HfZrTi<sub>2</sub>S<sub>8</sub> in Pm, No. 6, -3.6% (001) biaxial strain by GFN1-xTB (tight binding) (remark: doubtful: it relaxed to a cell whose proportions differ from the given one's by over 8%) -> cell volume per atom 17.8 Å3/atom
Ta<sub>3</sub>VO<sub>10</sub> in Pm, No. 6, +2.4% (001) biaxial strain by DFT (LDA) (remark: doubtful) -> effective mass of electrons 3.33 m_e